Calculated properties

Q: What does r2SCAN+rVV10 give for an F atom (in F4W; bonded to W, and to Mo of the surface; one of 3 alike) of the adsorbed product of the step WF5* → WF4* + F* (earlier: WF6 dissociates at its bond to F) on bare Mo(110) slab (coverage 0.89 per nm²) (remark: the product may have lower forms)?
A: The bond length F-W is 1.96 Å, the bond length F-Mo (to the surface) is 2.29 Å and the height above the adsorbate-free surface's top heavy atom is 2.3 Å.

Task: estimate the r2SCAN+rVV10 result for an F atom (bonded to W; accepting an H bond from O; one of 4 alike) of intact adsorbed WF6 on amorphous InGaZnO4 with 6.9 OH per nm² (coverage 0.86 per nm²) (remark: one small patch, and a learned potential made the glass; the surface is metastable, as it has a lower form; a bond of the surface opens).
Answer: bond length F-W 1.92 Å, hydrogen-bond length from H to its acceptor (accepted from O) 2.15 Å and height above the adsorbate-free surface's top heavy atom 0.9 Å

Task: estimate the r2SCAN+rVV10 result for an F atom (in F5W; bonded to W, and to Zn of the surface) of the adsorbed product of the step O-H* + WF6 → O-WF5* + HF on hydroxylated (0001) surface of wurtzite ZnO with 5.6 bridging OH groups per nm² (coverage 0.92 per nm²) (remark: the slab has an unscreened polarization field; the product may have lower forms).
Answer: bond length F-W 2.08 Å, bond length F-Zn (to the surface) 1.99 Å and height above the adsorbate-free surface's top heavy atom 0.3 Å

Q: What does r2SCAN+rVV10 give for an F atom (in F5W; bonded to W; accepting 2 H bonds from N; one of 4 alike) of the adsorbed product of the step N-H* + WF6 → N-WF5* + HF on AlN(101̄0) surface with every topmost Al capped by one NH₂ and every topmost N by one H (coverage 1.08 per nm²) (remark: the product may have lower forms)?
A: The bond length F-W is 1.98 Å, the shortest hydrogen-bond length from H to its acceptor (accepted from N) is 1.82 Å and the height above the adsorbate-free surface's top heavy atom is 0.7 Å.

Task: estimate the r2SCAN+rVV10 result for an F atom (bonded to W) of intact adsorbed WF6 on amorphous HfO2 with 6.7 OH per nm² (coverage 0.84 per nm²) (remark: one small patch, and a learned potential made the glass; partly dissociated, with a bond stretched by over 18%; a bond of the surface opens).
Answer: bond length F-W 1.93 Å and height above the adsorbate-free surface's top heavy atom -0.9 Å